{"formula": "interstitial H in amorphous In-Ga-Zn oxide (In:Ga:Zn = 4:2:3)", "xc": "HISS", "remark": "a learned potential made the glass; not checked against measurements", "σ_sites of the minimum single-hop proton hopping barrier to another O, q = +1 [eV]": 0.29}